First-principles data

the Ba-Ag-Bi compound Ba₆Ag₅Bi [Immm, no. 71] was studied in r2SCAN, where its number of electrons in occupied 5p states per Ba atom equals 6.0, its Ba 5p-band center vs. EF (occupied states) equals -14.42 eV, its number of electrons in occupied 4d states per Ag atom equals 9.9, its Ag 4d-band center vs. EF (occupied states) equals -4.80 eV, its number of electrons in occupied 6s states per Bi atom equals 1.9 and its Bi 6s-band center vs. EF (occupied states) equals -10.43 eV.

the Y-Ni-Ga compound Y₄NiGa [P2₁/m, no. 11] was studied in r2SCAN, where its number of electrons in occupied 4p states per Ga atom equals 2.6 and its Ga 4p-band center vs. EF (occupied states) equals -1.34 eV.

the Ca-Eu-Au-Bi compound CaEuAu₂Bi₂ [P3m1, no. 156] was studied in r2SCAN+rVV10, where its number of electrons in occupied 5d states per Eu atom equals 1.7, its number of electrons in occupied 4f states per Eu atom equals 6.9, its Eu 4f-band center vs. EF (occupied states) equals -0.50 eV, its number of electrons in occupied 5d states per Au atom equals 9.7, its Au 5d-band center vs. EF (occupied states) equals -5.23 eV and its number of electrons in occupied 6s states per Bi atom equals 1.7.

the La-Pd-Pt-In compound LaPdPtIn [P6̄m2, no. 187] was studied in r2SCAN, where its number of electrons in occupied 5d states per La atom equals 2.1, its La 5d-band center vs. EF (occupied states) equals -2.69 eV, its number of electrons in occupied 4f states per La atom equals 0.2, its La 4f-band center vs. EF (occupied states) equals -2.39 eV, its number of electrons in occupied 4d states per Pd atom equals 9.3 and its Pd 4d-band center vs. EF (occupied states) equals -3.09 eV.

Within r2SCAN, the Ag-Au-Zn compound Ag₃Au₂Zn₂ [Immm, no. 71] is found to have a number of electrons in occupied 4d states per Ag atom of 9.9, an Ag 4d-band center vs. EF (occupied states) of -4.92 eV, a number of electrons in occupied 5d states per Au atom of 9.8, an Au 5d-band center vs. EF (occupied states) of -4.62 eV, a number of electrons in occupied 3d states per Zn atom of 10 and a Zn 3d-band center vs. EF (occupied states) of -7.71 eV.

Within r2SCAN+rVV10, Cs₂LaPuSe₄ (cesium lanthanum plutonium selenide) [P2/m, no. 10] is found to have a number of electrons in occupied 5f states per Pu atom of 5.3, a plutonium 5f band centre (filled states only, valence band top at zero) of -0.67 eV, a number of electrons in occupied 4p states per Se atom of 4.8 and a selenium 4p band centre (filled states only, valence band top at zero) of -2.19 eV.

Within r2SCAN+rVV10, SnGeOF₂ [C2/m, no. 12] is found to have a number of electrons in occupied 5s states per Sn atom of 1.6, a tin 5s band centre (filled states only, valence band top at zero) of -3.96 eV, a number of electrons in occupied 5p states per Sn atom of 1.1, a tin 5p band centre (filled states only, valence band top at zero) of -3.18 eV, a number of electrons in occupied 4s states per Ge atom of 1.5 and a germanium 4s band centre (filled states only, valence band top at zero) of -4.63 eV.

AgCrOF₄ [P1̄, no. 2] was studied in r2SCAN+U, where its number of electrons in occupied 4d states per Ag atom equals 9.4, its Ag 4d-band center vs. EF (occupied states) equals -2.82 eV, its number of electrons in occupied 3d states per Cr atom equals 3.8, its Cr 3d-band center vs. EF (occupied states) equals -3.80 eV, its number of electrons in occupied 2p states per O atom equals 4.6 and its O 2p-band center vs. EF (occupied states) equals -3.52 eV.

Ba₂TeF₂ [I4/mmm, no. 139] was studied in r2SCAN+rVV10, where its number of electrons in occupied 5p states per Ba atom equals 6.0, its barium 5p band centre (filled states only, valence band top at zero) equals -12.51 eV, its number of electrons in occupied 5s states per Te atom equals 1.9, its tellurium 5s band centre (filled states only, valence band top at zero) equals -9.31 eV, its number of electrons in occupied 5p states per Te atom equals 5.4 and its tellurium 5p band centre (filled states only, valence band top at zero) equals -0.98 eV.

the V-Fe-Zn compound VFeZn [I4mm, no. 107] was studied in r2SCAN, where its number of electrons in occupied 3d states per V atom equals 4.1, its V 3d-band center vs. EF (occupied states) equals -2.16 eV, its number of electrons in occupied 3d states per Fe atom equals 6.8, its Fe 3d-band center vs. EF (occupied states) equals -3.02 eV, its number of electrons in occupied 3d states per Zn atom equals 9.9 and its Zn 3d-band center vs. EF (occupied states) equals -7.67 eV.

the Ba-Pd-Ga compound Ba₃Pd₄Ga₄ [I4̄3m, no. 217] was studied in r2SCAN, where its number of electrons in occupied 5p states per Ba atom equals 5.9, its Ba 5p-band center vs. EF (occupied states) equals -13.88 eV, its number of electrons in occupied 4d states per Pd atom equals 9.3, its Pd 4d-band center vs. EF (occupied states) equals -3.24 eV, its number of electrons in occupied 4s states per Ga atom equals 1.5 and its Ga 4s-band center vs. EF (occupied states) equals -6.17 eV.

Within r2SCAN, Hf3Ti4Sn2 [C2/m] is found to have a number of electrons in occupied 5p states per Sn atom of 3.2 and a Sn 5p-band center vs. EF (occupied states) of -3.24 eV.